Simulation summary

Compound & Symmetry & Functional & net spin moment [μB per atom] \\
\hline
Sr5Sn2As6 & Pbam & r2SCAN+rVV10 & 0.00 \\
Sc4GeTe3 & Cmmm & r2SCAN+rVV10 & 0.00 \\